Computed values

Calculations on the (111) facet of CaF2-type CoSi2 (15.3 Å film) with AM05 (remark: doubtful: it includes the strain energy of another functional's geometry) yield a specific surface energy of 1.8 J/m2.
With PET-OMat-S (machine-learned potential), we obtain for the (001) facet of monoclinic TaGeSi (C2, no. 5) (20.0 Å film) a specific surface energy of 1.7 J/m2.
With PBE+rVV10L, we obtain for the (0001) facet of hexagonal Mn3Ir intermetallic (P63/mmc, no. 194) (8.1 Å film) (remark: doubtful: it includes the strain energy of another functional's geometry) a specific surface energy of 3.1 J/m2.
With optB88-vdW, we obtain for the (001) facet of MnP-type PtSi (9.0 Å film) (remark: doubtful: it includes the strain energy of another functional's geometry) a specific surface energy of 1.6 J/m2.